According to r²SCAN, an In atom (bonded to 5 O; to 6 O without the defect; 3.93 Å from the defect) at an O vacancy (charge +2; the missing O was bonded to 4 In and 1 Zn; nearest metals In at 2.3 Å, In at 2.3 Å, Zn at 2.4 Å, In at 2.4 Å and In at 2.5 Å) in amorphous indium zinc oxide with an atomic In:Zn ratio of 2:1 (remark: such values missed their lab check, which had only other elements; a learned potential made the glass) has a ¹¹⁵In quadrupolar coupling constant C_Q of -153 MHz and an EFG asymmetry parameter η of 0.73.